r²SCAN+rVV10//rev-vdW-DF2 predicts that the reaction HCOOH* → HCO* + OH* on Rh(211) precovered with 2.8 CH2CHCH2 per nm² (1.07 nm² cell) (remark: the same calculation in rev-vdW-DF2 missed its lab check on clean surfaces' barriers; the layer rearranges into a higher form than its reference, and a lower one may exist; any barrier to entering the layer is left out; the slab's lower magnetic state isn't used) has an E_a,app (from the gas-phase reactant) of -0.27 eV.